PBEsol predicts that MoAlB4 [P6/mmm] (-2.4% uniaxial strain along [1-100], other dimensions held) has an average nearest-neighbor distance of 1.912 Å, a d_min(B–first shell) of 1.686 Å and a distance from B to its farthest first-shell neighbor of 1.698 Å.

r²SCAN gives Al₃GaYN₅ [Imm2] (biaxially strained by +1.5% in the (100) plane, cell otherwise fixed) an average nearest-neighbor distance of 1.968 Å, a d_min(Y–first shell) of 2.222 Å and a distance from Y to its farthest first-shell neighbor of 2.226 Å.

PBEsol gives Ni₂BaP₂ [I4/mmm] (biaxially strained by +3.6% in the (001) plane, cell otherwise fixed) an average nearest-neighbor distance of 2.485 Å, a d_min(Ni–first shell) of 2.251 Å and a distance from Ni to its farthest first-shell neighbor of 2.251 Å.

r²SCAN+D3(BJ) predicts that Hf3S3Se2Te [P3m1] (+2.25% biaxial strain in the (0001) plane, other dimensions held) has an average nearest-neighbor distance of 2.640 Å, a d_min(Se–first shell) of 2.680 Å and a distance from Se to its farthest first-shell neighbor of 2.682 Å.

r²SCAN predicts that Y₂NBi [P4/nmm] (biaxially strained by +2% in the (110) plane, cell otherwise fixed) has an average nearest-neighbor distance of 2.512 Å, a d_min(Bi–first shell) of 3.215 Å and a distance from Bi to its farthest first-shell neighbor of 3.951 Å.

r²SCAN gives InK₄I₃Br₂ [C2/m] (+3% [010] uniaxial strain, lateral dimensions fixed) an average nearest-neighbor distance of 3.366 Å, a d_min(In–first shell) of 3.452 Å and a distance from In to its farthest first-shell neighbor of 3.555 Å.

PBEsol predicts that NaIBr6 [R-3] has an average nearest-neighbor distance of 2.729 Å, a unit cell dimension c of 19.07 Å and an average Br-site bond length (first coordination sphere) of 2.687 Å.

r²SCAN predicts that Zn₂NiHf [F-43m] (at the lattice parameters of HfPdZn₂) has an average nearest-neighbor distance of 2.737 Å and an average Ni-site bond length (8 nearest neighbors) of 2.737 Å.

r²SCAN predicts that CoPdO₂ delafossite (strained +1.2% in shear between [11-20] and [1-100]) has an average nearest-neighbor distance of 1.917 Å, a d_min(O–first shell) of 1.889 Å and a distance from O to its farthest first-shell neighbor of 2.000 Å.

r²SCAN gives fluorite CdF2 [Fm-3m] (-2.25% uniaxial strain along [111], other dimensions held) an average nearest-neighbor distance of 2.298 Å, a d_min(Cd–first shell) of 2.298 Å and a distance from Cd to its farthest first-shell neighbor of 2.330 Å.

r²SCAN predicts that Al3TiRh4 [P4/mmm] (on the lattice of Mg3TiRh4) has an average nearest-neighbor distance of 2.661 Å and an average Al-site bond length (8 nearest neighbors) of 2.663 Å.

PBEsol gives FeAlSr₆O₂ [Fm-3m] (-1.5% [111] uniaxial strain, lateral dimensions fixed) an average nearest-neighbor distance of 2.732 Å, a d_min(Sr–first shell) of 2.525 Å and a distance from Sr to its farthest first-shell neighbor of 2.528 Å.